First-principles data

amorphous InGaZnO4 (cooled at 270 K/ps), Ga atom (bonded to 4 O; 3.65 Å from the defect) at interstitial H (charge +1; as a hydroxyl; nearest metals In at 2.7 Å, Zn at 2.8 Å, In at 2.8 Å, In at 3.1 Å and In at 3.1 Å)
functional: r2SCAN
remark: not checked against measurements; a learned potential made the glass; includes a lasting rearrangement of the glass; without the cell's charged background, about 0.2 eV higher per unit of positive charge; with the core hole its sign may differ
initial-state Ga 1s core-level binding energy shift relative to the Ga average in the defect-free film: 0.66 eV
initial-state ΔBE(Ga 1s) vs. the same atom without the defect: 0.00 eV